- CsCl-type AlRu, (001) plane strained biaxially by -1.2%: MACE-MPA-0 (machine-learned potential) (remark: without LO-TO splitting) maximum zone-center phonon frequency (no LO-TO splitting) 303 cm⁻¹
- Mg3ZnO4 (Pm-3m), +1.5% shear strain between [001] and [110]: DFT (r2SCAN) (remark: without LO-TO splitting) maximum zone-center phonon frequency (no LO-TO splitting) 533 cm⁻¹
- SnPbSr (P63/mmc, no. 194): MACE-MPA-0 (machine-learned potential) (remark: without LO-TO splitting) maximum zone-center phonon frequency (no LO-TO splitting) 124 cm⁻¹
- Sb2Se2Te (R-3m, no. 166), (0001) plane strained biaxially by +1%: PBE+D3(BJ) (remark: without LO-TO splitting) maximum zone-center phonon frequency (no LO-TO splitting) 188 cm⁻¹